DFT results

When gaseous GeCl3Br⁻ (doublet, anion of: bromotrichlorogermane) is calculated with ωB97X-D3(BJ), the zero-point energy is 0.106 eV, the lowest harmonic wavenumber is 57 cm-1 and the highest harmonic wavenumber is 368 cm-1.
We ran hybrid DFT (HSE06) on CO on P's site in free-standing monolayer phosphorene (remark: depends on the cell's size; such values missed their lab check) and found that its transition level above valence band (+1/0) is -0.31 eV, its transition level below conduction band (+1/0) is 1.91 eV and its transition level relative to the vacuum level (+1/0) is -5.77 eV.